Simulation summary

crystal & symmetry & system & functional & remark & result \\
\hline
AlCl3 adsorbed on bare Ge(111), with adatoms and rest atoms (2×2) & - & coverage 0.60 per nm², intact & RPBE-D3//r2SCAN+rVV10 & the same calculation in r2SCAN+rVV10 missed its lab check & adsorption energy relative to ½ Al$_2$Cl$_6$ -0.93 eV \\
bixbyite diindium trioxide & - & interstitial sulfur atom, lowest-energy structure on the migration pathway & HSE & a rival form or path lies close; not checked against measurements & lowest eigenvalue of the elastic dipole tensor in charge state +2, with the Fermi level at the VBM (positive for lattice expansion) 14.1 eV; P$_2$ (principal elastic dipole components ordered P$_1$ ≤ P$_2$ ≤ P$_3$, positive = expansive), q = +2, E$_F$ = E$_{VBM}$ 23.4 eV; P$_{max}$(q = +2, E$_F$ = E$_{VBM}$), largest eigenvalue of the elastic dipole tensor (positive = expansion) 28.0 eV \\
Al at the coincidence interface of Ir(111) with bcc Ta(110) & - & one solute atom per 0.77 nm², matched at 6:5 surface cells, rotated by 19.5°, Ta strained by 0.8% and -1.3% & GGA-PBEsol & the same calculation in r2SCAN missed its lab check; an idealized interface, with no sites tried inside the Ta; the conductor would break within itself first & Rice-Wang change in work of separation per solute atom, solute on the Ir fracture surface (negative if embrittling) -0.42 eV \\
amorphous InGaZnO4 (cooled at 3 K/ps) & - & O atom (bonded to 2 Ga and 1 Zn at 1.80 to 1.90 Å), defect-free, quenched sample 4 & HSE06 on r2SCAN geometries & such values missed their lab check; a learned potential made the glass & ¹⁷O C_Q 5.66 MHz \\
amorphous In-Ga-Zn oxide (In:Ga:Zn = 4:1:1) & - & Zn atom (bonded to 4 O and 1 H; to 4 O without the defect; 2.11 Å from the defect) at interstitial H (charge -1; as H on metal; nearest metals In at 1.8 Å, Zn at 2.1 Å, In at 2.6 Å, Zn at 2.8 Å and In at 3.0 Å) & r²SCAN & not checked against measurements; a learned potential made the glass; usually not the lowest form at this charge; without the cell's charged background, about 0.2 eV higher per unit of positive charge; with the core hole its sign may differ & initial-state contribution to the Zn 1s binding energy shift from the average over Zn atoms in the defect-free film 0.43 eV; initial-state Zn 1s core-level shift (CLS) from the same atom's binding energy in the pristine structure 0.03 eV \\
am-SiO$_2$ with a surface concentration of 4.1 Si-CH$_3$ moieties per nm² & - & Hf atom (bonded to 4 O, and to O of the surface) of intact adsorbed Hf(OMe)4, adsorption density 0.69 nm⁻² & r2SCAN ΔSCF on r2SCAN+rVV10 geometries & not checked against measurements; one small patch, and a learned potential made the glass; less sure for a transition metal in a compound & core-level Hf 4f7/2 binding-energy shift (relative to Hf bonded to 4 O in gaseous Hf(OMe)4) -0.06 eV; initial-state part of the Hf 4f7/2 shift (relative to Hf bonded to 4 O in gaseous Hf(OMe)4) 0.81 eV; final-state (screening) part of the Hf 4f7/2 shift (relative to Hf bonded to 4 O in gaseous Hf(OMe)4) -0.87 eV \\
molybdenum monocarbide (MoC) & P$\bar{6}$m2 & interstitial hydrogen diffusion, slowest diffusion direction, in the (001) plane, tunneling neglected & PBEsol + harmonic transition-state theory on rescaled r2SCAN geometries and vibrations & not checked against measurements; the barrier along one axis is at rougher settings; one hop wasn't confirmed by a DFT saddle, so a barrier may be higher & base-10 logarithm of the diffusivity D (m²/s) at 100 °C -22.3; base-10 logarithm of the diffusivity D (m²/s) at 400 °C -15.0; base-10 logarithm of the diffusivity D (m²/s) at 800 °C -11.6; diffusion E$_a$ (local Arrhenius slope, 400 °C) 1.22 eV; log₁₀[D₀/(m² s⁻¹)] at 400 °C -5.8 \\
adsorbed Co(CO) on CoSi(100) (mixed Co/Si termination, SiCl precoverage 8.5 nm⁻²) & - & lateral cell area: 1.17 nm² & rev-vdW-DF2 & this method missed its lab check on clean surfaces; the layer rearranges into a higher form than its reference, and a lower one may exist; the search may have missed a lower arrangement of the layer & E$_f$ (vs. Co(s), CH$_4$(g), H$_2$O(g), H$_2$(g)) 0.89 eV; ΔΔE_ads vs. clean surface (positive = weaker binding) -0.81 eV \\
Al(CH3CH(CH2)CH3)2(acac) adsorbed on Al/Ir-terminated IrAl(110) & - & acac: acetylacetonate & rev-vdW-DF2 & - & change in zero-point vibrational energy (ZPVE) upon adsorption -0.05 eV; net atoms-in-molecules (AIM) charge of the adsorbate -1.13 e; work function change upon adsorption at one adsorbate per 1.79 nm² -0.56 eV; ω$_{max}$ of the adsorbate (harmonic) 3029 1/cm \\
pristine p(2×2)-reconstructed Si(100) with buckled dimers & - & Cl atom (bonded to B; one of 3 alike) of intact adsorbed BCl3, adsorption density 0.85 nm⁻² & HSE06 ΔSCF on r2SCAN+rVV10 geometries & not checked against measurements; at best metastable, as a reacted form is lower & ΔE$_B$(Cl 2p3/2) relative to B-bonded Cl in BCl$_3$ gas -3.71 eV \\
clean NiSi(010) (Pnma setting, b the shortest axis) & - & Ga atom (in CH3Ga; bonded to C, and to 2 Ni and 2 Si of the surface) of reacted GaMe3 (split into CH3Ga (on Ni and Si) and 2 × CH3 (on Si)), adsorption density 0.89 nm⁻² & PBEsol ΔSCF on r2SCAN+rVV10 geometries & its lab check passed, but had no case like this; the thin slab distorts; the surface is metastable, as it has a lower form; its calibration, in a metal, may not carry over; other products may be lower & Ga 2p3/2 core-electron binding energy (CEBE) from E$_F$ on a scale anchored to one measured line 1116.18 eV \\
gas-phase reaction ZnCpMe → ZnCp + Me & - & - & ωB97M-V//PBE0-D3(BJ) & this method missed its lab check & bond strength as the dissociation enthalpy at T = 298 K 304.9 kJ mol⁻¹; reaction Gibbs free energy at 298 K and 1 bar 259 kJ mol⁻¹; reaction Gibbs free energy at 500 K and 1 bar 226 kJ mol⁻¹; reaction Gibbs free energy at 700 K and 1 bar 192 kJ mol⁻¹ \\
HfF$_4$⁻ + CO⁺ ion-pair channel of gas-phase HfF$_4$(CO) under electron impact & - & - & B2GP-PLYP-D3(BJ)//ωB97X-D3(BJ) & not checked against measurements & E$_{th}$ (thermochemical, 0 K) 13.97 eV \\
titanium trialuminide (TiAl$_3$) & I4/mmm & interstitial boron atom, a further low-energy position, B adjacent to 4 Al and 2 Ti, 1.91 Å off the closest undisplaced Ti site & r²SCAN & - & nearest B–Al separation 2.03 angstrom; nearest B–Ti separation 2.07 angstrom \\
HBr/TiSi$_2$(021) adsorption system (C49 phase, Si outermost layer, axes ordered a < c < b) & - & - & r2SCAN+rVV10//rev-vdW-DF2 & the same calculation in rev-vdW-DF2 missed its lab check on binding energies; some starts fell apart, so it may be short-lived & adsorption Gibbs free energy ΔG$_{ads}$(T, p) at T = 200 °C and p = 10 Pa, harmonic approximation 0.75 eV; adsorption Gibbs free energy ΔG$_{ads}$(T, p) at T = 300 °C and p = 10 Pa, harmonic approximation 0.95 eV; adsorption Gibbs free energy ΔG$_{ads}$(T, p) at T = 400 °C and p = 10 Pa, harmonic approximation 1.16 eV \\
Zr2Si & I4/mcm & jump of one host Zr atom into a neighboring Zr vacancy, 3.38 Å jump with fractional vector -0.32, 0, -0.5 & GGA-PBEsol & not checked against measurements; not relaxed in its magnetic state & forward hop barrier 2.72 eV \\
clean (110) facet of Mo & - & reaction C4H7O* + H2 → butanal + H* at a full inhibitor layer of butanal (bound by butanal → C4H7O* + ½ H2; 5.9 per nm²), A = 1.54 nm², P = 10 Pa & transition-state theory on r2SCAN+rVV10 & this method missed its lab check on layers' densities and losses; a lower path may exist; the loss may only thin the layer; the reference surface relaxed to a lower form; the saddle may be that of another motion & log10 of the net rate per site in s⁻¹ at 150 °C, ignoring competing reactions -6.8; log10 of the net rate per site in s⁻¹ at 250 °C, ignoring competing reactions -4.7; log10 of the net rate per site in s⁻¹ at 350 °C, ignoring competing reactions -3.4; log10 of the net rate per site in s⁻¹ at 450 °C, ignoring competing reactions -2.3 \\
clean (0001) facet of Ru & - & reaction [C4H10O3P]H* + Hf(NMe2)4 → [C4H10O3P]Hf(NMe2)3* + HNMe2 (Hf(NMe2)4 = tetrakis(dimethylamido)hafnium) at a full inhibitor layer of butylphosphonic acid (bound by BuPO3H2 → PC4H10O3* + ½ H2; 5.7 per nm²), less one molecule per cell,, slab cell with a surface area of 1.57 nm² & r2SCAN+rVV10 & not checked against measurements; a chelated product may be lower; a product has no bond to the surface, and might desorb; the reference layer relaxed to a lower form; the separated products may be too high & ΔE, separated reactants → separated products 0.14 eV \\
the gas-phase dissociative ionization e⁻ + ZnCl(acac) → ZnCl + acac⁺ (rearranged) + 2 e⁻ & - & acac: acetylacetonato & B2GP-PLYP-D3(BJ)//ωB97X-D3(BJ) & not checked against measurements & E$_{th}$ (thermochemical, 0 K) 12.57 eV \\
the reaction Al(iPr-amd)I* → Al(iPr-amd)* + I* on Al/Ni-terminated NiAl(110) & - & iPr-amd: N,N'-diisopropylacetamidinate & harmonic transition-state theory on rev-vdW-DF2 & this method missed its lab check on barriers & log10 of the site-normalized backward rate constant in s⁻¹ at unit coverages, 300 °C 10.1 \\
β-Si$_3$N$_4$(0001) surface terminated with 6.0 Si-H and 6.0 NH groups per nm² & - & Mo(CO)6 adsorbed, slab cell with a surface area of 1.50 nm² & transition-state theory on r2SCAN+rVV10 & not checked against measurements & lg(k$_{des}$/s⁻¹), molecular desorption, T = 150 °C 12.3 \\
the aqueous cleavage of the P-O bond of PO(OH)2-OPO(OH)2 (a cluster model of phosphosilicate glass) by OH⁻ & - & 3 further explicit waters, etchant at 1 mol/L, dissociative path & PBE0-D3(BJ)/SMD//B3LYP-D4 & this method missed its lab check; no saddle was found, so a constrained structure stands in for it; in ωB97M-V/SMD it lies below a neighboring minimum, so is no barrier from that side & Gibbs energy of the first transition state relative to the separated reactants (P-O breaks and 3 H transfers, 25 °C) -13.3 kJ/mol; free energy of the second transition state (formation of the P–O bond) relative to the isolated reactants at 25 °C -10.0 kJ mol⁻¹ \\
rutile germanium(IV) oxide & P4$_2$/mnm & hafnium replacing germanium, defect charge q = 0, n$_{def}$ = 1 × 10^20 cm^-3, T = 300 K, RTA solution & PBEsol (partly with r2SCAN force constants) + T-matrix and Boltzmann transport & the same calculation in r2SCAN missed its lab check & frequency at which the cumulative κ$_L$ reaches 50% of its total 4.2 THz; phonon mean free path ℓ at which the normalised accumulated κ is 50% 37 nm \\
gas-phase ligand-exchange intermediate (reactants Zn(C$_2$H$_5$)$_2$ + Al(CH$_3$)$_3$, products Zn(C$_2$H$_5$)(CH$_3$) + Al(C$_2$H$_5$)(CH$_3$)$_2$) & - & singlet spin state, has both the bonds the reaction breaks and those it forms, lies off the path & ωB97X-D3(BJ) & - & ΔS with respect to the free reactants at 298 K and 1 bar -188.3 J/(mol K); net Hirshfeld charge on the first reactant moiety 0.14 e \\